r2SCAN+rVV10 predicts that AuSbO2 (Cc) has a mass per unit volume of 10.35 g/cm3, a decomposition energy (negative if stable) of 96 meV/atom, an E_coh of 4.16 eV atom⁻¹ and a density of states at the Fermi energy of 0.08 per eV per atom.
r2SCAN gives Ti4Fe3Cu (Im-3m) (no spin) a mass per unit volume of 6.74 g/cm3, an E_coh of 4.70 eV atom⁻¹ and a density of states at the Fermi energy of 0.894 per eV per atom.
Experiment gives NaNbO3 (lueshite, Pbcm) a density of 4.44 g/cm³. r2SCAN predicts that NaNbO3 (I4/m, #87) has a mass per unit volume of 3.45 g/cm3, a decomposition energy (negative if stable) of 139 meV/atom and an E_coh of 5.81 eV atom⁻¹.
r2SCAN+rVV10 predicts that Bi2SiS5 (P-1, #2) has a mass per unit volume of 4.76 g/cm3, a decomposition energy (negative if stable) of 39 meV/atom and an E_coh of 3.69 eV atom⁻¹.
r2SCAN+rVV10 gives LaAuSe (P6_3/mmc, #194) a mass per unit volume of 9.39 g/cm3, an E_coh of 5.06 eV atom⁻¹ and a density of states at the Fermi energy of 0.148 per eV per atom.
r2SCAN+U gives CuTi2MoO6 (R3, #146) a mass per unit volume of 5.31 g/cm3 and a decomposition energy (negative if stable) of 103 meV/atom.
r2SCAN+rVV10 gives B2H2F8 (C2/m, #12) a mass per unit volume of 2.10 g/cm3 and an E_coh of 4.51 eV atom⁻¹.
r2SCAN+rVV10 predicts that Ti2SeS2 (Fddd, #70) has a mass per unit volume of 4.33 g/cm3, a decomposition energy (negative if stable) of 36 meV/atom, an E_coh of 5.28 eV atom⁻¹ and a density of states at the Fermi energy of 0.48 per eV per atom.
r2SCAN predicts that Sr8ScAl3Ru4O24 (Pm-3m, #221) has a mass per unit volume of 5.71 g/cm3, a decomposition energy (negative if stable) of 15 meV/atom and an E_coh of 5.70 eV atom⁻¹.
r2SCAN+rVV10 gives AlTaWO7 (Pnna, #52) a mass per unit volume of 7.91 g/cm3, a decomposition energy (negative if stable) of 64 meV/atom and an E_coh of 6.87 eV atom⁻¹.
r2SCAN predicts that Cu5C2S (P1, #1) has a mass per unit volume of 6.14 g/cm3, a decomposition energy (negative if stable) of 57 meV/atom, an E_coh of 4.73 eV atom⁻¹ and a density of states at the Fermi energy of 0.18 per eV per atom.
r2SCAN predicts that GeTaN3 (R-3, #148) has a mass per unit volume of 9.22 g/cm3, a decomposition energy (negative if stable) of 263 meV/atom and an E_coh of 5.73 eV atom⁻¹.
r2SCAN+U gives CaBiFeO4 (Pc) a mass per unit volume of 6.13 g/cm3 and a decomposition energy (negative if stable) of 62 meV/atom.
r2SCAN predicts that Al2SnSi2 (P3, #143) has a mass per unit volume of 3.56 g/cm3, a decomposition energy (negative if stable) of 109 meV/atom, an E_coh of 3.85 eV atom⁻¹ and a density of states at the Fermi energy of 0.24 per eV per atom.
r2SCAN gives Ba3FeTiN4 (P2/c) a mass per unit volume of 5.54 g/cm3, a decomposition energy (negative if stable) of 172 meV/atom and an E_coh of 4.74 eV atom⁻¹.
r2SCAN predicts that ordered Ba0.5Sr0.5HfN2 (Cmc2_1, #36) has a mass per unit volume of 6.81 g/cm3, a decomposition energy (negative if stable) of 199 meV/atom and an E_coh of 5.86 eV atom⁻¹.